cubic RhPtAl2 in Fm-3m (same cell size and shape as RhNiAl2) was studied in SCAN+rVV10, where its DOS within ~0.2 eV of E_F equals 0.599 states/eV per atom and its Fermi velocity averaged over the Fermi surface equals 4.894 10⁵ m/s.

Within LDA, tetragonal PtAu8 in I4/mmm is found to have a DOS within ~0.2 eV of E_F of 0.310 states/eV per atom.